{"compound": "bare (0001) surface of α-Al2O3", "system": "surface Al atom (bonded to H and 3 O; 0.5 Å above the adsorbate-free surface's top heavy atom) beside reacted Si2H6 (split into H5Si2 (on O) and H (on Al)), surface concentration Γ = 0.73 nm⁻²", "method": "HSE06 ΔSCF on r²SCAN+rVV10 geometries", "remark": "its lab check passed, but had no case like this; other products may be lower", "Al 2p3/2 core-level shift with respect to the substrate line [eV]": -0.18}
{"compound": "clean (110)-oriented RuAl surface", "system": "surface Al atom (bonded to 6 Ru and 4 Al, and to O of the adsorbate; level with the adsorbate-free surface's top heavy atom) beside intact adsorbed acetylacetone (enol), surface concentration Γ = 1.00 nm⁻²", "method": "r²SCAN ΔSCF on r²SCAN+rVV10 geometries", "remark": "its lab check passed, but had no case like this", "Al 2p3/2 core-level shift with respect to the substrate line [eV]": 0.66, "initial-state part of BE(Al 2p3/2) − BE(substrate Al 2p3/2) [eV]": 0.64, "Al 2p3/2 XPS shift due to final-state effects, measured from the substrate's own peak [eV]": 0.02}